Crystal	Symmetry	Case	Method	Remark	Result
Ba2IrZn6	P-3m1, no. 164	-	PET-OMat-S (machine-learned potential)	doubtful: it relaxed to a cell whose proportions differ from the given one's by over 8%	B0 32 GPa
Ca2Ag4ZnAl3	P-4m2, no. 115	neutral Ag-site vacancy (V_{Ag}) (site 3 of 3), 30-site supercell	SG4	-	density of electronic states g(E) within roughly 0.4 eV on either side of the Fermi level 0.488 states/eV per atom
Ca2AgCu4As3	C222, no. 21	Te-for-As substitution (Te_{As}) (4-fold site), substituted fraction x = 1/9	HSE	-	substitution energy -0.17 eV
(110) Ru5GeSi4 surface	P4/mmm, no. 123	t_film = 8.3 Å	AM05	-	density of electronic states g(E) within roughly 0.2 eV on either side of the Fermi level 0.433 states/eV per atom
NbOBrI2	C2/m, no. 12	Mo-for-Nb substitution (Mo_{Nb}), substituted fraction x = 1/6	rVV10	-	total spin moment ms of the cell 1 Bohr magnetons
CuAl3As2Se2	P-4m2, no. 115	P-for-As substitution (P_{As}), substituted fraction x = 1/8	r²SCAN	-	substitution energy -0.22 eV
Ba7Sb4O	C2/m, no. 12	-	HSE	-	length of lattice vector a 18.20 Å; unit-cell parameter b 5.762 Å; lattice constant c 12.52 Å; density ρ 4.726 g/cm^3; ⟨dNN⟩ 3.110 Å; β (conventional cell) 128.4 degrees
HfTiGe4	C2/m, no. 12	-	rev-vdW-DF2	-	density of electronic states g(E) within roughly 0.4 eV on either side of the Fermi level 0.617 states/eV per atom
In7P2As2Sb3	I-4m2, no. 119	Bi-for-Sb substitution (Bi_{Sb}) (site 1 of 2), substituted fraction x = 1/6	HISS+SOC	-	theoretical E_gap (HOMO-LUMO) 0.196 eV
KAuBr3	C2/m	-	PET-OMat-S+D3(BJ) (machine-learned potential)	-	atomic volume 31.8 Å^3/atom
Ni3Si (trinickel silicide)	I4/mmm, no. 139	(100) slab, t_film = 3.5 Å	r²SCAN	-	⟨dNN⟩ 2.308 Å; slab thickness between the outermost nuclei 2.430 Å; min. internuclear distance 2.273 Å
Mg2VI6	P-1, no. 2	Br-for-I substitution (Br_{I}) (next to 3 Mg), substituted fraction x = 1/24	PET-OMat-S (machine-learned potential)	doubtful: it includes the strain energy of another functional's geometry	substitution energy -0.63 eV